First-principles data

BeCN₂ (space group Pnma, No. 62) by r²SCAN -> ΔHf -0.59 eV/atom
K₂Si₄O₉ (potassium tetrasilicate) (space group P-1, No. 2) by r²SCAN -> ΔHf -2.84 eV/atom [measured: K2Si4O9 (phase not stated): formation enthalpy = -1035 kcal/mol (298 K, crystalline, from the elements)]
Rb7AsS2 (space group Cmcm) by HSE06+D3 -> ΔHf -0.88 eV/atom
LiCuZnTe₂ (space group Cm, No. 8), no spin by HSE -> ΔHf -0.61 eV/atom
Ba8O(O2)7 (space group I4mm) by HSEsol -> ΔHf -2.06 eV/atom
Al2TiS4 (space group P-3m1) by r2SCAN+rVV10 -> ΔHf -1.31 eV/atom
Zr₅Si₃C (space group P6₃/mcm, No. 193) by r²SCAN -> ΔHf -0.93 eV/atom
Ta₂Os₅Ga₂ (space group Cmcm, No. 63) by r²SCAN -> ΔHf -0.20 eV/atom
InGaS2 (space group Pmn21) by r2SCAN+rVV10 -> ΔHf -0.69 eV/atom
Mg6GeO8 (space group Fm-3m) by r²SCAN -> ΔHf -2.77 eV/atom
Co₃GeAs₂ (space group P-62m, No. 189) by r²SCAN -> ΔHf 0.02 eV/atom
Mg₄Ag₁₁Be (space group P4mm, No. 99) by r²SCAN -> ΔHf -0.08 eV/atom